Computed values

marcasite FeS2 (Pnnm), reaction: release_Fe
functional: the RPA on a reaction (on r2SCAN's orbitals)
energy to give off solid Fe by the RPA: 1.69 eV per Fe atom